DFT results

At the PET-OMat-S (machine-learned potential) level, calcium monotelluride in #194 shows a lowest optical phonon at the zone centre (negative if imaginary) of 79.64 cm⁻¹.
At the SevenNet-0 (machine-learned potential) level, CuZn5O6 in #156 shows a lowest optical phonon at the zone centre (negative if imaginary) of 44.01 cm⁻¹.
At the PET-OMat-S (machine-learned potential) level, TiTa3O8 in #10 shows a lowest optical phonon at the zone centre (negative if imaginary) of 72.99 cm⁻¹.
According to DFT-PBE, Ga2AlPAs2 in #44 (biaxially strained by -0.5% in the (001) plane) has a lowest optical phonon at the zone centre (negative if imaginary) of 77.89 cm⁻¹.
According to PET-MAD-S 1.6 (machine-learned potential), Pb3SnF10 in Pmmm has a lowest optical phonon at the zone centre (negative if imaginary) of -113.1 cm⁻¹.
At the MACE-MPA-0 (machine-learned potential) level, alpha-trigermanium tetranitride shows a lowest optical phonon at the zone centre (negative if imaginary) of 114.0 cm⁻¹.
According to MACE-MPA-0 (machine-learned potential), ordered AlP0.5Sb0.5 in #115 has a lowest optical phonon at the zone centre (negative if imaginary) of 104.8 cm⁻¹.
According to DFT-PBE, LaAlSi in #109 (biaxially strained by -1% in the (001) plane) has a lowest optical phonon at the zone centre (negative if imaginary) of 107.1 cm⁻¹.
According to SevenNet-l3i5 (machine-learned potential), Li2Nb2O3Se3 in #146 has a lowest optical phonon at the zone centre (negative if imaginary) of -120.8 cm⁻¹.
According to MACE-MPA-0 (machine-learned potential), Li2InGaO4 in #10 has a lowest optical phonon at the zone centre (negative if imaginary) of 28.87 cm⁻¹.
At the DFT (LDA) level, Na2O in Fm-3m (+2.4% uniaxial strain along [111]) shows a lowest optical phonon at the zone centre (negative if imaginary) of 247.2 cm⁻¹, a mean electronic relative permittivity of 3.149 and a long-wavelength refractive index (mean over directions) of 1.775.
At the SevenNet-0 (machine-learned potential) level, RuCoPtCu in #99 shows a lowest optical phonon at the zone centre (negative if imaginary) of 74.64 cm⁻¹.
At the SevenNet-0 (machine-learned potential) level, NaPb2Se6I in #225 shows a lowest optical phonon at the zone centre (negative if imaginary) of -95.38 cm⁻¹.
According to GFN1-xTB (tight binding), ordered Sn0.5Ge0.25Si0.25 in #160 has a lowest optical phonon at the zone centre (negative if imaginary) of 11.01 cm⁻¹.
At the PET-MAD-S 1.6 (machine-learned potential) level, NiSb2 in Pnnm (+0.8% biaxial strain in the (010) plane) shows a lowest optical phonon at the zone centre (negative if imaginary) of 81.98 cm⁻¹.
According to rev-vdW-DF2, WMoSTe3 in #156 has a lowest optical phonon at the zone centre (negative if imaginary) of 23.25 cm⁻¹.
According to CHGNet 0.3.0 (machine-learned potential), chalcopyrite zinc germanium diarsenide in #122 (uniaxial strain ε = -3% along [001]) has a lowest optical phonon at the zone centre (negative if imaginary) of -38.24 cm⁻¹.
According to EAM (force field), W2PtNi in #47 (biaxially strained by +1.5% in the (001) plane) has a lowest optical phonon at the zone centre (negative if imaginary) of 22.58 cm⁻¹.
According to PET-OMat-S (machine-learned potential), ZrFePd in Imma has a lowest optical phonon at the zone centre (negative if imaginary) of 43.36 cm⁻¹.
According to SevenNet-0 (machine-learned potential), double perovskite Ba2NiMoO6 in #225 (remark: not the ground state) has a lowest optical phonon at the zone centre (negative if imaginary) of 103.3 cm⁻¹.
At the PBEsol+D3 level, a two-dimensional crystal of cadmium dichloride shows a lowest optical phonon at the zone centre (negative if imaginary) of 132.3 cm⁻¹.
According to DFT-PBE, ordered In0.5Ga0.5P in #156 has a lowest optical phonon at the zone centre (negative if imaginary) of 62.20 cm⁻¹.
According to DFT (LDA), hexagonal-diamond Ge in P63/mmc (-0.5% uniaxial strain along [11-20]) has a lowest optical phonon at the zone centre (negative if imaginary) of 52.77 cm⁻¹.
In the lab, BN (cubic, F-43m) shows an electronic permittivity of 4.5 (300 K). At the DFT-PBE level, w-BN in P63mc shows a lowest optical phonon at the zone centre (negative if imaginary) of 474.2 cm⁻¹ and a mean electronic relative permittivity of 4.555.